Computed values

| compound | symmetry | system | functional | remark | specific surface energy [J/m2] | observed |
|---|---|---|---|---|---|---|
| PtGe2 | Pnnm | (100) surface, 14.6 Å film | DFT (PBE) | - | 1.38 | - |
| hcp Ag | P63/mmc | (0001) surface, 9.5 Å film | SevenNet-0 (machine-learned potential) | - | 0.73 | Ag (Fm-3m): mean surface energy = 1.14 J/m² (crystal-vapor) |
| (110) MoNiSi surface | #216 | 9.9 Å film | r2SCAN meta-GGA | doubtful: it includes the strain energy of another functional's geometry | 2.02 | - |
| (111) L12 AgPt3 surface | #221 | 4.5 Å film | r²SCAN+rVV10 | doubtful: it includes the strain energy of another functional's geometry | 1.74 | - |
| (11-20) Mg3SSeTe surface | #156 | 4.3 Å film | PET-OMAD-S+D3(BJ) (machine-learned potential) | - | 0.53 | - |
| (100) LiBGeO4 surface | #82 | 9.1 Å film | DFT-LDA | doubtful: it includes the strain energy of another functional's geometry | 1.56 | - |
| CoFe | Cmmm | (010) surface, 11.9 Å film | DFT-LDA | doubtful: it includes the strain energy of another functional's geometry | 2.88 | - |
| (11-20) ilmenite CdSnO3 surface | - | 5.5 Å film | r2SCAN meta-GGA | doubtful: it includes the strain energy of another functional's geometry | 1.23 | - |